Calculated properties

With PBEsol, we obtain for tetragonal AgCu$_{2}$Ir in P4/mmm a ΔH$_{f}$ of 0.18 eV atom⁻¹. Calculations on rhombohedral Al$_{2}$BiLaO$_{6}$ in R3 with PBEsol yield an incompressibility of 172 GPa. With rVV10, we obtain for monoclinic ordered Al$_{0.5}$Ga$_{0.5}$SF in Pm a largest normal-mode wavenumber at the simulation cell's Brillouin-zone center of 776.6 1/cm and a ΔH$_{mix}$ relative to GaSF (P3m1) and AlSF (P3m1) of 1.042 meV per atom. With HSE06, we obtain for rhombohedral ordered In$_{0.8}$Al$_{0.2}$P$_{0.2}$As$_{0.8}$ in R3m (-1% uniaxial strain parallel to [11$\bar{2}$0]) a calculated direct band gap of 0.908 eV, an E$_{strain}$ of 0.766 meV per atom and a σ (uniaxial, tension positive) of -0.919 GPa.